Crystal & System & Method & Remark & Result \\
\hline
Hf$_{0.5}$Zr$_{0.5}$O$_2$:Pr (12.5 cat%) in the monoclinic P21/c phase with compensating V_O on 3.12% of sites & stress-free, Hf$_{14}$Zr$_{14}$Pr$_4$O$_{62}$ SQS supercell, one configuration & LDA & not checked against measurements & shortest edge of the pseudocubic cell 5.137 Å; middle edge of the pseudocubic cell 5.202 Å; longest edge of the pseudocubic cell 5.271 Å \\
HCl* → Cl* + H* on Cl-precovered Mo(321) (7.2 Cl atoms/nm²) & supercell area of 1.11 nm² & harmonic transition-state theory on optB88-vdW//rev-vdW-DF2 & the same calculation in rev-vdW-DF2 missed its lab check on clean surfaces' barriers; the saddle has no imaginary mode on a rigid slab; the saddle is mainly another motion than the bond's breaking & log10 of the forward rate constant in s⁻¹ (200 °C) 12.0; log10 of the forward rate constant in s⁻¹ (300 °C) 12.0; log10 of the forward rate constant in s⁻¹ (400 °C) 11.9; log10 of the backward rate constant in s⁻¹ (300 °C, per site at unit coverages) -3.0 \\